Q: What does MACE-MPA-0 (machine-learned potential) give for an Au atom occupying a Pt lattice site in α-diplatinum silicide (1 in 16) (remark: doubtful: it relaxed to a cell whose proportions differ from the given one's by over 8%)?
A: The substitution energy is 1.44 eV.

Q: What does DFT-r2SCAN give for an O atom occupying a N lattice site (next to 3 In and 3 Sc) in GaIn₂Sc₂N₅ (space group R3m) (1 in 20)?
A: The substitution energy is -2.44 eV.

Q: What does DFT-PBEsol give for a Sn atom occupying a Ge lattice site in WGeSi (space group I4mm) (1 in 9)?
A: The substitution energy is 1.20 eV.

Task: estimate the PET-OMat-S (machine-learned potential) result for substitutional In in Ge (germanium) (space group P3̄m1) (under -2% of biaxial strain in the (0001) plane, 1 in 36).
Answer: substitution energy 0.80 eV

Task: estimate the PET-OMat-S+D3(BJ) (machine-learned potential) result for a Te atom occupying a Br lattice site (next to 3 Pb) in SnPb₂Br₂I₄ (space group P3m1) (1 in 8).
Answer: substitution energy 2.28 eV

Task: estimate the DFT-PBEsol result for a Hf atom occupying a La lattice site in rock-salt lanthanum monoantimonide (1 in 16).
Answer: substitution energy 1.97 eV

Task: estimate the DFT-PBEsol result for a Si atom occupying a C lattice site in NbHfC₂ (space group P3m1) (1 in 18).
Answer: substitution energy 1.75 eV

Q: What does SevenNet-l3i5 (machine-learned potential) give for a F atom occupying an O lattice site (site 1 of 4) in Zn₃MgO₄ (space group P3m1) (1 in 16)?
A: The substitution energy is -0.20 eV.

Task: estimate the PET-OMat-S (machine-learned potential) result for a Sb atom occupying an As lattice site in LiAsF₆ (lithium hexafluoroarsenate(V)) (space group R3̄) (1 in 4).
Answer: substitution energy -1.31 eV

Q: What does DFT-PBE give for a P atom occupying a Ge lattice site in Pt₂Ti₂GeSi (space group P4̄m2) (1 in 4)?
A: The substitution energy is 0.67 eV.

Q: What does DFT-PBE give for a Ga atom occupying a Pb lattice site (next to 2 Se and 4 Te) in Sn₄Pb₂Se₃Te₃ (space group P2/m) (1 in 4)?
A: The substitution energy is 0.52 eV.

Task: estimate the DFT-PBEsol result for a Pd atom occupying an Au lattice site in AuSrSi₃ (space group I4mm) (under +0.75% of biaxial strain in the (001) plane (on the ordered crystal's own axes), 1 in 9).
Answer: substitution energy -0.76 eV